Simulation summary

According to HSE06 hybrid DFT, LaYSc₂O₈ (Cm, No. 8) (remark: doubtful: it includes the strain energy of another functional's geometry) has an enthalpy of mixing ΔH_mix from the Cm end members YScO₄ and LaScO₄ of 12.85 meV atom⁻¹.